SnSi2O6 in C2, Bi substituting for Sn, 1 in 4 | GGA-PBEsol | lattice parameter along the a axis: 9.291 Å | cell parameter along the b axis: 4.863 Å | c-axis length: 5.714 Å | mean distance between the dopant and its 4 nearest neighbours: 2.108 Å | volume change per atom: 1.305 %
Ga2AsSb in R3m, Te substituting for Sb (site 2 of 2), 1 in 8 | r²SCAN | lattice parameter along the a axis: 4.192 Å | c-axis length: 41.16 Å | mean distance between the dopant and its 4 nearest neighbours: 2.720 Å | volume change per atom: 1.261 %